Computed values

r²SCAN+rVV10 gives tetragonal Sc-Nb-Sn compound ScNbSn (P4/nmm) a volume of 21 Å³/atom.

r²SCAN+SOC predicts that In7Sn2 (P-31m) (+0.8% biaxial strain in the (11-20) plane) has a volume of 27 Å³/atom.

BLYP predicts that rhombohedral Cs3PS3 (R3m) (remark: doubtful: it relaxed to a cell whose proportions differ from the given one's by over 8%) has a volume of 40 Å³/atom.

PET-OMat-S (machine-learned potential) gives monoclinic Pb3SnSeS3 (Cm) a volume of 27 Å³/atom.

HSE06 gives cubic francium molybdenum copper iodide Fr2MoCuI6 (Fm-3m) (pressure: 1.5 GPa) (remark: not the ground state) a volume of 37 Å³/atom.

r²SCAN predicts that monoclinic Sr3Ca3GeO8 (C2/m) (-3% (001) biaxial strain) has a volume of 15 Å³/atom.

PBEsol predicts that orthorhombic Ba-Ca-Zn compound BaCa2Zn2 (Cmmm) has a volume of 32 Å³/atom.

PET-OMAD-S (machine-learned potential) gives orthorhombic calcium magnesium carbide CaMg3C8 (Immm) a volume of 14 Å³/atom.

PBEsol predicts that cubic nickel silver nitride Ni3AgN (Pm-3m) (-1.5% (001) biaxial strain) has a volume of 11 Å³/atom.

PET-MAD-S 1.6+D3(BJ) (machine-learned potential) gives monoclinic cesium zinc arsenide CsZnAs (C2/m) (pressure: 1 GPa) a volume of 30 Å³/atom.

GFN1-xTB (tight binding) predicts that B2AsP (P-4m2) (3 + 3 superlattice) has a volume of 13 Å³/atom.

PBEsol predicts that Ga6NP2As3 (P3m1) has a volume of 20 Å³/atom.

r²SCAN gives rhombohedral Sr-Ca-Rh-Mg compound SrCaRh3Mg (R3m) a volume of 19 Å³/atom.

r²SCAN gives rhombohedral zinc silicon diarsenide (R3m) a volume of 22 Å³/atom.

PET-MAD-S 1.6 (machine-learned potential) predicts that rhombohedral Pb3MgSe2Te2 (R3m) has a volume of 30 Å³/atom.

MACE-MPA-0 (machine-learned potential) gives monoclinic lithium iron dioxide (C2/m) a volume of 10 Å³/atom.